First-principles data

Formula, Symmetry, Case, Functional, Remark, Nitrogen-14 hyperfine interaction tensor eigenvalue closest to zero [MHz], Principal component of A(¹⁴N) with the second-largest magnitude [MHz], ¹⁴N hyperfine A-tensor eigenvalue with the largest absolute value [MHz], Core-polarization correction to the ¹⁴N Fermi-contact hyperfine coupling [MHz]
MgO, Fm-3m, "Ga on Mg's site next to N on O's site, charge +1, spin 1/2, about C2v symmetry, nucleus: N with 1 Ga at 1.99 Å and 5 Mg at 2.17 to 2.22 Å, part of the defect and with the most spin", HSE06, -, -21.1, -21.5, 87.1, -35.9
beta-Si3N4, -, "(C_N + Si_N) complex, charge -1, spin 1/2, on the N site with 3 Si at a mean 1.73 Å and the N site with 3 Si at a mean 1.73 Å, about C1 symmetry, nucleus: N with 3 Si at 1.71 to 1.75 Å, 1.75 Å from the atom with the most spin", HSE06, this charge is never the stable one, 42.5, 42.9, 48.8, -1.09
h-BN, P63/mmc, "C on N's site next to Mg on B's site, at the measured lattice, charge +1, spin 1/2, about Cs symmetry, nucleus: N with 3 B at 1.44 to 1.45 Å, 2.45 Å from the atom with the most spin, mean of 2 alike, the lower in isotropic coupling's size of 2 such", HSE06, -, 4.06, 4.12, 9.66, -1.65
AlN, -, "point defect Ru_Al, charge 0, spin 1/2, about C1 symmetry, nucleus: N with 3 Al at 1.84 to 1.88 Å and 1 Ru at 2.02 Å, 2.02 Å from the atom with the most spin, the higher in isotropic coupling's size of 2 such", HSE06, -, 4.66, 6.13, 18.9, -2.73
HfO2, "Pca21, No. 29", "(N_O + Ti_Hf) complex, charge 0, spin 1/2, on the O site with 3 Hf at a mean 2.10 Å, about C1 symmetry, nucleus: N with 1 Ti at 1.94 Å and 2 Hf at 2.26 Å, part of the defect and with the most spin", HSE06, this charge is never the stable one; the electron may be partly the host's own, -15.4, -15.6, 95.1, -38.8
monoclinic ZrO2, -, "(N_O + N_O) complex, charge +3, spin 1/2, on the O site with 3 Zr at a mean 2.09 Å and the O site with 3 Zr at a mean 2.09 Å, about C1 symmetry, nucleus: N with 1 N at 1.18 Å and 3 Zr at 2.36 to 2.86 Å, part of the defect and with the most spin, mean of 2 alike", HSE06, -, -14.9, -15.6, 48.8, -20.3
wurtzite GaN, P63mc, "Ag on Ga's site, charge +1, spin 3/2, about C3v symmetry, nucleus: N with 3 Ga at 1.95 to 1.96 Å and 1 Ag at 2.14 Å, 2.14 Å from the atom with the most spin, mean of 4 alike", HSE06, -, 0.62, 0.86, 23.1, -8.81
Si2N2O, "Cmc21, No. 36", "point defect Ni_Si, charge 0, spin 2, about C1 symmetry, nucleus: N with 2 Si at 1.70 Å and 1 Ni at 1.84 Å, 1.84 Å from the atom with the most spin", HSE06, -, 6.68, 12.6, 13.2, -3.76